Computed values

PBEsol gives zircon gadolinium orthovanadate a maximum local spin moment of 6.876 μ_B. r2SCAN predicts that Al<sub>6</sub>IrLa in P4/mmm has a ΔH<sub>f</sub> of -0.61 eV/atom. HSE06 gives InGa5BP7 in R3m a CBM effective mass of 0.24 m_e. PET-OMAD-S (machine-learned potential) gives 3C-germanium carbide a Poisson's ratio (Voigt–Reuss–Hill average) of 0.186, an isotropic aggregate V<sub>P</sub> of 7.867 km s⁻¹, a S-wave velocity of the polycrystalline material of 4.888 km s⁻¹ and a Debye temperature from elastic wave velocities of 702.9 K.